crystal; space group; case; theory; lattice parameter along the a axis [Å]; lattice parameter c [Å]; average distance from the impurity site to the 6 nearest atoms [Å]; volume change per atom [%]
Ba2 La1 O6 Ta1; R-3; Mn atom occupying a Ta lattice site (Mn_Ta), 1 out of 4; DFT-r2SCAN; 6.104; 14.82; 1.924; -1.588